Computed values

compound; case; method; remark; result
GaAs (110) [F-43m]/Ca3PN (110) [Pm-3m] junction; -; r2SCAN+rVV10; -; "work of separation per unit area 0.57 J/m2; shortest film–substrate distance 2.86 Å; interface dipole barrier 2.31 eV"
AlAsSb (Sb content 37.5%)/GaAsSb (Sb content 81.25%) on AlAs0.4375Sb0.5625(001); -; HSE06 with spin–orbit coupling; -; "conduction band offset (second layer relative to the first layer) -0.130 eV; valence band offset (first layer relative to the second layer) -0.723 eV; calculated bandgap of the first layer 1.448 eV; calculated bandgap of the second layer 0.595 eV"
R3c Ag3AsS3(11-20) on P-3m1 CaCd2P2(10-11); -; r2SCAN+rVV10; -; "work of separation per unit area 0.89 J/m2; shortest film–substrate distance 2.42 Å; interface dipole barrier 0.86 eV"
Tc3Zr on amorphous Al2O3; -; DFT (r2SCAN); "a learned potential made the glass; this method failed a lab check: effective work function on HfO₂"; effective metal work function 4.025 eV
Ni2Si (100) [Pnma]/BaSi2O5 (100) [Pnma] junction; -; r2SCAN+rVV10; this method failed a lab check: work of separation; work of separation per unit area 0.74 J/m2
N-ended tungsten carbide-type TaN (10−12)/Ag (111) interface; -; r2SCAN+rVV10; -; "interface separation energy 1.24 J/m2; work of adhesion (capped at twice the metal surface energy) 1.24 J/m2; equilibrium wetting angle θeq 90 degrees; equilibrium interface separation deq 1.96 Å"
CdSe (11-20) [P63mc]/RbSmO2 (10-14) [R-3m] junction; -; r2SCAN+rVV10; -; "work of separation per unit area 0.57 J/m2; shortest film–substrate distance 2.18 Å; interface dipole barrier 1.62 eV"
bromine interstitial defect at the interface formed by Si0.75Ge0.25 on the (110) face of silicon; 0.6 × 10¹⁴ atoms per square centimeter; DFT (r2SCAN); "another sort of site lies lower; the alloy is an ordered stand-in"; "segregation energy from bulk Si -0.12 eV; interface segregation energy with respect to a bulk-like site in Si0.75Ge0.25 0.00 eV"
HfO2 (210) [Pca21]/WN (0001) [P-6m2] junction; -; r2SCAN+rVV10; "an idealized interface; this method failed its lab check"; "ion-relaxed inverse interfacial capacitance Ci⁻¹ -1.5 m²/F; relaxed-ion EOT penalty -0.5 Å"
I4/mmm SrO2(001) on P4mm PbTiO3(100); -; r2SCAN+rVV10 with HSE06 band edges; -; "valence band offset (film relative to the substrate) -0.38 eV; conduction band offset (film relative to the substrate) 1.47 eV"
TiAl3 (112) [I4/mmm]/Zn2PN3 (100) [Cmc21] junction; -; r2SCAN+rVV10; this method failed a lab check: work of separation; work of separation per unit area 2.10 J/m2
ZrSiS (001) [P4/nmm]/Mn5Ge3 (10-10) [P63/mcm] junction; -; r2SCAN+rVV10; -; "work of separation per unit area 0.50 J/m2; shortest film–substrate distance 2.41 Å; Φ(film) − Φ(substrate) -0.03 eV"
ScCu in contact with AlN (000-1); -; DFT (r2SCAN); -; interfacial energy 1.15 J/m2
HfO2 (101) [P42/nmc] covered by CrSb (0001) [P63/mmc]; -; r2SCAN+rVV10 with HSE06 band edges; this method failed a lab check: a barrier's change between two metals on one substrate; "Ec − EF at the interface 0.95 eV; EF − Ev at the interface 5.36 eV"
Ga substituting for Ge or Si at the interface between Si0.5Ge0.5 and the Ge(001) substrate; 1.55 × 10¹⁴ atoms per square centimeter; hybrid DFT (HSE06); the alloy is an ordered stand-in; "energy on the substitutional site in the interior of Ge relative to the main interface site -0.04 eV; energy at the substitutional site in the third Ge atomic layer relative to the main interface site 0.00 eV; energy at the substitutional site in the second Ge atomic layer relative to the main interface site 0.01 eV; substitutional impurity energy on the silicon site in the bulk region of Si0.5Ge0.5, referenced to the principal interface site 0.19 eV"
InGaZnO4 (11-20) [R3m]/PbS (111) [Fm-3m] junction; -; r2SCAN+rVV10; -; "work of separation per unit area 0.50 J/m2; shortest film–substrate distance 2.32 Å; interface dipole barrier 0.73 eV"